First-principles data

formula; symmetry; case; method; result
Ti2Ni6B; Fm-3m; -; DFT-PBEsol; formation energy per atom -0.37 eV/atom
Na2Li2MgZnTe4; Cm; +3.6% [010] uniaxial strain; DFT-HSE06; theoretical band gap 1.86 eV